Computed values

| compound | system | functional | remark | result |
|---|---|---|---|---|
| B2H6 adsorbed on low-cristobalite SiO2(101) with a surface Si–CH3 density of 4.9 nm⁻² | molecular adsorption, coverage 0.61 nm⁻² | r2SCAN+rVV10 | not checked against measurements | adsorption energy (negative if bound) -0.20 eV |
| SiCl4/anatase-TiO2(001), clean surface | molecular adsorption, coverage 0.78 nm⁻² | HSE06-D3//r2SCAN+rVV10 | not checked against measurements; the real surface's reconstruction is left out; at best metastable, as a reacted form is lower in r2SCAN+rVV10 | adsorption energy (negative if bound) -2.25 eV |
| NH on an otherwise clean Ir(111) surface | molecular adsorption, coverage 0.98 nm⁻² | RPBE | the same calculation in r2SCAN+rVV10 missed its lab check | adsorption energy (negative if bound) -4.05 eV |
| NH3 adsorbed on bare IrO2(110) | coverage 0.83 per nm², intact | RPBE | the same calculation in r2SCAN+rVV10 missed its lab check; the thin slab distorts | adsorption energy (negative if bound) -1.83 eV |
| HfCp(NMe2)3 adsorbed on bare Si0.5Ge0.5(100), with buckled dimers (p(2×2)) | molecular adsorption, coverage 0.82 nm⁻² | r2SCAN+rVV10 | this method missed its lab check; partly dissociated, with a bond stretched by over 18%; one random arrangement of the alloy; at best metastable, as a reacted form is lower in r2SCAN+rVV10 | adsorption energy (negative if bound) -2.23 eV |
| SiH4 on θ = 0.5 ML O (threefold hollows, 2×1) on W(110) | molecular adsorption, coverage 0.88 nm⁻² | rev-vdW-DF2 | not checked against measurements; at best metastable, as a reacted form is lower in r2SCAN+rVV10 | adsorption energy (negative if bound) -0.34 eV |
| WCl6 on an otherwise clean Rh(111) surface | molecular adsorption, coverage 1.01 nm⁻² | r2SCAN+rVV10 | this method missed its lab check; at best metastable, as a reacted form is lower in r2SCAN+rVV10 | adsorption energy (negative if bound) -3.49 eV |
| N2 on clean α-Al2O3(0001) | molecular adsorption, coverage 0.73 nm⁻² | r2SCAN+rVV10 | - | adsorption energy (negative if bound) -0.49 eV |
| MoF6 on monoclinic HfO2(001) after fluorination to 7.6 bridging F per square nanometre | molecular adsorption, coverage 0.95 nm⁻² | HSE06-D3//r2SCAN+rVV10 | not checked against measurements; partly dissociated, with a bond stretched by over 18%; one of several forms of this termination; the surface is metastable, as it has a lower form; at best metastable, as a reacted form is lower in r2SCAN+rVV10 | adsorption energy (negative if bound) -1.36 eV |
| NF3 adsorbed on Si(100)-(2×1), with one NH2 and one H on each dimer, and every NH2 on the same side of the row | coverage 0.85 per nm², intact | RPBE-D3//r2SCAN+rVV10 | not checked against measurements; at best metastable, as a reacted form is lower in r2SCAN+rVV10 | adsorption energy (negative if bound) -0.10 eV |
| adsorbed cyclo-CH(CH2CH3)CH2CH2CH2CH2CH2 on the (321) surface of molybdenum | - | optB88-vdW//rev-vdW-DF2 | the same calculation in rev-vdW-DF2 missed its lab check | adsorption energy (negative if bound) -1.02 eV; formation energy (against CH4(g) and H2(g)) 3.99 eV |
| thiophene adsorbed on bare C54-TiSi2(001) | molecular adsorption, coverage 0.64 nm⁻² | r2SCAN+rVV10 | not checked against measurements; the thin slab distorts; the surface is metastable, as it has a lower form | adsorption energy (negative if bound) -1.78 eV |
| Hdmap adsorbed on Ni-terminated δ-Ni2Si(100) (axes b < a < c) | Hdmap: 1-dimethylamino-2-propanol | RPBE//rev-vdW-DF2 | the same calculation in rev-vdW-DF2 missed its lab check | adsorption energy (negative if bound) -0.41 eV; formation energy (against CH4(g), H2O(g), NH3(g) and H2(g)) 5.22 eV |
| Cr(CO)6 on an otherwise clean Cu(111) surface | molecular adsorption, coverage 1.14 nm⁻² | vdW-DF2 | the same calculation in r2SCAN+rVV10 missed its lab check; at best metastable, as a reacted form is lower in r2SCAN+rVV10 | adsorption energy (negative if bound) -0.33 eV |
| Ru(acac)3 adsorbed on Ru(0001) precovered with 1.3 acac per nm² | 1.59 nm² cell, acac: acetylacetonate | r2SCAN+rVV10//rev-vdW-DF2 | the same calculation in rev-vdW-DF2 missed its lab check on clean surfaces | adsorption energy (negative if bound) -2.99 eV; change in adsorption energy from the clean surface (positive if weaker) 0.81 eV |
| SiH4 on the P-dimer-terminated InP(100)-(2×2) surface with one H on each dimer | molecular adsorption, coverage 0.72 nm⁻² | RPBE-D3//r2SCAN+rVV10 | not checked against measurements | adsorption energy (negative if bound) -0.27 eV |
| CH3C(CH2)CH3* on Si-terminated t-MoSi2(112) | - | rev-vdW-DF2 | this method missed its lab check | adsorption energy (negative if bound) -1.19 eV; formation energy (against CH4(g) and H2(g)) 2.11 eV |
| Sn(NMe2)4 adsorbed on Ge(100)-(2×1), with one Cl on each dimer atom | molecular adsorption, coverage 0.78 nm⁻² | rev-vdW-DF2//r2SCAN+rVV10 | not checked against measurements; the gap nearly closes, so it's sensitive to the cell and method; at best metastable, as a reacted form is lower in r2SCAN+rVV10 | adsorption energy (negative if bound) -0.61 eV |
| SiH2Cl2 on the mixed cobalt/silicon-terminated CoSi2 (110) surface | - | r2SCAN+rVV10//rev-vdW-DF2 | the same calculation in rev-vdW-DF2 missed its lab check; some starts fell apart, so it may be short-lived | adsorption energy (negative if bound) -0.48 eV; formation energy (against HCl(g), SiH4(g) and H2(g)) -2.14 eV |
| N(CH3)3 adsorbate on Pt(111) | - | r2SCAN+rVV10//rev-vdW-DF2 | the same calculation in rev-vdW-DF2 missed its lab check | adsorption energy (negative if bound) -1.71 eV; formation energy (against CH4(g), NH3(g) and H2(g)) 1.25 eV |
| PF3 adsorbed on the (111) face of NiSi terminated by both nickel and silicon and already bearing 13.0 silicon adatoms per square nanometer | slab area 1.54 × 10⁻¹⁴ cm² per cell | rev-vdW-DF2 | this method missed its lab check on clean surfaces; the search may have missed a lower arrangement of the layer | adsorption energy (negative if bound) -0.32 eV |
| Al(CH3)3 adsorbed on the (110) face of NiAl terminated by both aluminum and nickel and already bearing 22.4 nickel adatoms per square nanometer | slab area 0.94 × 10⁻¹⁴ cm² per cell | RPBE//rev-vdW-DF2 | the same calculation in rev-vdW-DF2 missed its lab check on clean surfaces; the surface itself rearranges; the program warned about an electronic state; the layer rearranges into a higher form than its reference, and a lower one may exist; an adsorbed state may be short-lived | adsorption energy (negative if bound) -1.84 eV; change in adsorption energy from the clean surface (positive if weaker) -1.89 eV |
| Ru(EtCp)2 adsorbed on bare Cu2O(111) | molecular adsorption, coverage 0.81 nm⁻² | rev-vdW-DF2//r2SCAN+rVV10 | not checked against measurements; the surface is metastable, as it has a lower form | adsorption energy (negative if bound) -1.39 eV |
| adsorbed (CH3)3In on a bare MgO(100) surface | molecular adsorption, coverage 0.71 nm⁻² | ωB97M-V//r2SCAN+rVV10 | not checked against measurements | adsorption energy (negative if bound) -1.31 eV |